Simulation summary

## WZrNiN4 (P-1)
r2SCAN results
volume per atom: 12 Å^3/atom

## InFeYO4 (Cm)
r2SCAN+U results
volume per atom: 14 Å^3/atom

## GaSnO4N (Pc)
r2SCAN+rVV10 results
maximum on-site magnetic moment: 0.36 μB
saturation magnetization: 0.00 T
lowest energy among non-FM spin configurations, referenced to FM: -68 meV per magnetic atom

## Nb3CrGaN (P213)
r2SCAN results
maximum on-site magnetic moment: 2.94 μB
saturation magnetization: 0.00 T
modulus of the electron spin polarization P(EF): 0.00 %
lowest energy among non-FM spin configurations, referenced to FM: -51 meV per magnetic atom